| compound | space group | theory | remark | formation energy [eV/atom] | expt. |
|---|---|---|---|---|---|
| Co2IrNi3Ga2 | P-4m2 | LDA | - | -0.21 | - |
| Na2AgBiS4 (sodium silver bismuth sulfide) | I-4, no. 82 | PBEsol | doubtful: it relaxed to a cell whose proportions differ from the given one's by over 8% | -0.43 | - |
| Ir5CuAl4 | P4/mmm | HSE06 | doubtful: it includes the strain energy of another functional's geometry | -0.95 | - |
| La2FeRhGe4 (lanthanum iron rhodium germanide) | Amm2, no. 38 | LAK | doubtful: it includes the strain energy of another functional's geometry | -0.55 | - |
| Hf3ZrBi2As2 (hafnium zirconium bismuth arsenide) | P3m1, no. 156 | r²SCAN | - | -0.79 | - |
| Hf-Pd-Fe-Ga compound HfPdFeGa | I-4m2, no. 119 | AM05 | doubtful: it includes the strain energy of another functional's geometry | -0.47 | - |
| MgTaRuPt | F-43m | LDA | - | -0.44 | - |
| Ge4SSe6Te | P3m1, no. 156 | rVV10 | - | -0.08 | - |
| GeLuO6Te | P312, no. 149 | r2SCAN+rVV10 | doubtful: it includes the strain energy of another functional's geometry | -2.11 | - |
| Sc3PtAu2 | P4/mmm | OFR2 | doubtful: it includes the strain energy of another functional's geometry | -0.97 | - |
| Ni5CuP | P4/mmm | r²SCAN | - | -0.20 | - |
| Br6CsI3Rb2 | C2/m, no. 12 | mBEEF | doubtful: it includes the strain energy of another functional's geometry | -1.21 | - |
| MgBeZn2O4 | I-42m | r²SCAN | - | -2.27 | - |
| C4H7BrINS2 | Cc | PET-MAD-S 1.6 (machine-learned potential) | - | -0.15 | - |
| V2NbB4 (vanadium niobium boride) | Immm, no. 71 | PET-OMat-S (machine-learned potential) | - | -0.78 | - |
| Al2GeMgO6 | P-3m1, no. 164 | LDA | doubtful: it includes the strain energy of another functional's geometry | -2.76 | - |
| In3Ga2Sb5 (indium gallium antimonide) | I-4m2, no. 119 | LDA | doubtful: it includes the strain energy of another functional's geometry | -0.09 | - |
| B2PbSe6Sr | R-3, no. 148 | r²SCAN | - | -0.53 | - |
| ZrRhP | Pnma | optB86b-vdW | doubtful: it includes the strain energy of another functional's geometry | -1.33 | - |
| ReSSe | P3m1, no. 156 | r2SCAN+D3(BJ) | - | -0.26 | - |
| Y-Pd-Au compound YPdAu4 | F-43m, no. 216 | r²SCAN | - | -0.51 | - |
| Mg2O8P2Sr | R3m, no. 160 | PBEsol | - | -2.60 | - |
| Bi2GeTe4 | I-4m2, no. 119 | r2SCAN+SOC | doubtful: it includes the strain energy of another functional's geometry | -0.01 | Bi2GeTe4 (R-3m): formation enthalpy = -149.8 kJ/mol (298 K, EMF) |
| CdHgSe2Te2Zn2 | P1, no. 1 | PBEsol | - | -0.42 | - |